Crystal, System, Theory, Remark, Result
α-cristobalite SiO2(101) surface with 4.9 single silanol groups per nm², "C atom (in C7H12NOZr; bonded to 3 H and N; one of 2 alike) of the adsorbed product of the step O-Zr(C5H5)(NMe2)2* + H2O → O-Zr(C5H5)(NMe2)(OH)* + HNMe2 (earlier: ZrCp(NMe2)3 binds at O-H and loses NMe2 as HNMe2), coverage 0.61 per nm²", HSE06 ΔSCF on r²SCAN+rVV10 geometries, "its lab check passed, but had no case like this; the product may have lower forms", "core-level C 1s binding energy (from the vacuum level of the adsorbate-free surface, calibrated to one measured line) 291.09 eV"
Mo(110) slab with a p(2×1) array of O adatoms in threefold-coordinated hollows (½ monolayer), "C atom (in CH3; bonded to 3 H, and to 3 Mo of the surface) of reacted HfCp2Me2 (split into C11H13Hf (on O) and CH3 (on Mo)), coverage 0.89 per nm²", r²SCAN ΔSCF on r²SCAN+rVV10 geometries, "its lab check passed, but had no case like this; other products may be lower", "core-level C 1s binding energy (from the Fermi level, calibrated to one measured line) 283.88 eV"